Simulation summary

Si occupying a single Mo vacancy 2.4 Å below the Mo3Si(110) surface with Si termination
functional: rev-vdW-DF2
height of Si above the clean surface's top atoms: -2.57 Å
displacement of Si from the lattice site: 0.25 Å
distance from Si to the nearest Mo: 2.41 Å
distance from Si to the nearest Si: 2.49 Å
Bader charge of Si: -0.06 e
largest displacement of a host atom: 0.25 Å

substitutional N at the O site in amorphous InGaZnO4, at an O site originally bonded to Ga at 1.92 Å, Zn at 2.00 Å, Ga at 2.11 Å, In at 2.25 Å, Fermi level at the conduction band minimum, against ½N2 and ½O2
functional: HSE06 hybrid DFT
remark: a learned potential made the glass; not checked against measurements, and a related check on crystals missed; one site in one model
formation energy (charge +1): 5.76 eV
formation energy (charge -1): 3.73 eV

zinc-blende silicon carbide, interstitial He (He_i), in the most stable geometry along its diffusion pathway
functional: r2SCAN meta-GGA
remark: not checked against measurements
isotropic principal value of the elastic dipole (positive if it expands the crystal) (charge 0): 5.5 eV

m-ZrO2(-111) hydroxylated with 4.5 bridging OH nm⁻², tricarbonyl(trimethylenemethane)ruthenium adsorbed on a full inhibitor layer of bis(dimethylamino)dimethylsilane (bound by SiMe2(NMe2)2 + H* → SiC4H12N* + C2H7N; 2.3 per nm²), supercell area of 1.33 nm²
functional: rev-vdW-DF2//r2SCAN+rVV10
remark: not checked against measurements; the reference layer relaxed to a lower form
molecular adsorption energy (negative if bound): -0.32 eV

surface reaction BN(C(CH3)(NCH3))(CH3)(ads) → Me-amd(ads) + B(ads) on Ru(0001), Me-amd: N,N'-dimethylacetamidinate
functional: RPBE//rev-vdW-DF2
remark: not checked against measurements
reaction energy (each species adsorbed separately): 0.98 eV

AlMe3 adsorbed on a free monolayer of h-BN, molecularly adsorbed at 0.74 per nm²
functional: r2SCAN+rVV10
deformation energy of the surface: 0.14 eV
deformation energy of the adsorbate: 0.17 eV
interaction energy of the deformed adsorbate and surface: -0.90 eV
nonlocal dispersion term of the adsorption energy: -0.31 eV

bare C54-TiSi2(001), HfCl4 adsorbed on a full inhibitor layer of butanethiol (bound by BuSH → C4H9S* + H*; 5.1 per nm²), 1.57 nm² cell, gas at 10 Pa
functional: transition-state theory on optB88-vdW//r2SCAN+rVV10
remark: not checked against measurements; the slab has a lower form; with estimated vibrations
log10 of the equilibrium fractional coverage by the intact molecule, ignoring reactions (250 °C): -8.1

the gas-phase reaction Ru(dmp)3 → Ru(dmp)2 + dmp, dmp: 3-dimethylaminopropyl
functional: a collision-limit estimate on r2SCAN-D4//PBE0-D3(BJ)
remark: not checked against measurements
log10 of an upper bound on the high-pressure rate constant in s⁻¹ (200 °C): 1.6
log10 of an upper bound on the high-pressure rate constant in s⁻¹ (300 °C): 5.1
log10 of an upper bound on the high-pressure rate constant in s⁻¹ (400 °C): 7.5

reaction VOBr(g) + e⁻ → VO⁺(g) + Br(g) + 2e⁻
functional: B2GP-PLYP-D3(BJ)//ωB97X-D3(BJ)
remark: not checked against measurements
thermochemical threshold energy at 0 K: 11.07 eV

α-cristobalite SiO2(101) with 4.9 single silanols per nm², C atom (bonded to 3 H and C; 2.3 Å above the adsorbate-free surface's top heavy atom) of intact adsorbed GaEt3, coverage 0.61 per nm²
functional: HSE06 ΔSCF on r2SCAN+rVV10 geometries
remark: not checked against measurements
core-level C 1s binding-energy shift (relative to C bonded to 3 H and C in gaseous GaEt3): -0.32 eV

Ti_Hf defect near the interface between amorphous HfO2 and the amorphous SiO2 beneath it, 0.4 Å deep in the a-HfO2 layer measured from interface 2, bonded to 7 O
functional: r2SCAN meta-GGA
remark: one site in one model; shallow levels aren't counted; includes a wider rearrangement of the stack
stable charge with the Fermi level at the VBM of amorphous HfO2: 0.00 e
stable charge with the Fermi level at the CBM of amorphous HfO2: -4 e

cobalt [Fm-3m], interstitial F (F_i), ferromagnetic, most stable site, F taken from HF with release of H2
functional: r2SCAN on rescaled RPBE geometries
remark: not checked against measurements; this functional tends to overestimate metals' moments
solution energy (without zero-point energy): 3.65 eV
solution energy (with zero-point energy from RPBE): 3.59 eV